Ba3CaS4 (#123) by r2SCAN+D3(BJ) (remark: doubtful: it includes the strain energy of another functional's geometry) → formation energy per atom -2.46 eV atom⁻¹
Cu3In2FeS6 (#5) by mBEEF (remark: not the ground state; doubtful: it includes the strain energy of another functional's geometry) → formation energy per atom -0.50 eV atom⁻¹
LiPtIn2 (#225) by r2SCAN+rVV10 → formation energy per atom -0.59 eV atom⁻¹
SiTeS (#24) by PBEsol → formation energy per atom -0.30 eV atom⁻¹